## hexagonal Mn₃N (No. 182)
DFT-r2SCAN results
computed energy band gap: 0.00 eV

## Sr2CuCrO3S (P4/nmm)
DFT-r2SCAN results
computed energy band gap: 1.75 eV

## Fr2KCmF6 (I4/m)
DFT-HSE06 results
computed energy band gap: 5.65 eV

## monoclinic PdHg₂Tl₂Cl₈ (No. 12)
GW (G0W0 from r2SCAN) results
computed energy band gap: 3.66 eV

## orthorhombic Zn₂BaSb₂ (No. 62)
DFT-HSE06 results
computed energy band gap: 0.22 eV

## monoclinic Ti₄SrO₈ (No. 12)
DFT-HSE06 results
computed energy band gap: 1.34 eV

## tetragonal GaMgSrGe₂ (No. 119)
DFT-r2SCAN results
computed energy band gap: 0.00 eV

## cubic IrNiTi₂ (No. 225)
DFT-r2SCAN results
computed energy band gap: 0.00 eV